At the HSE level, HoIrF₇ (P2₁) (remark: 4f moments left out) shows a largest sphere-integrated Ir moment magnitude of 0.53 Bohr magnetons.
At the HSE level, Cs₃Ag₂InF₉ (P-3m1) shows a largest sphere-integrated Ag moment magnitude of 0.30 Bohr magnetons and a largest sphere-integrated F moment magnitude of 0.12 Bohr magnetons.
At the HSE level, NaHg₂F₆ (C2/m) shows a largest sphere-integrated Hg moment magnitude of 0.18 Bohr magnetons and a largest sphere-integrated F moment magnitude of 0.16 Bohr magnetons.
At the HSE level, La2FeSnO6 (R-3) shows a largest sphere-integrated Fe moment magnitude of 3.49 Bohr magnetons.
According to HSE, Fe₁₃Ti₇O₃₀ (P1) has a largest sphere-integrated Fe moment magnitude of 3.95 Bohr magnetons and a largest sphere-integrated O moment magnitude of 0.15 Bohr magnetons.
According to HSE, Ba₃ScGa₂O₈ (C2/m) has a largest sphere-integrated O moment magnitude of 0.43 Bohr magnetons.
At the HSE level, KCdMnCl₅ (C2/c) shows a largest sphere-integrated Mn moment magnitude of 4.34 Bohr magnetons.
According to HSE, orthorhombic La₂CuO₄ has a largest sphere-integrated Cu moment magnitude of 0.68 Bohr magnetons. As measured, it has an ordered moment of 0.5 μB (for Cu, approximate value).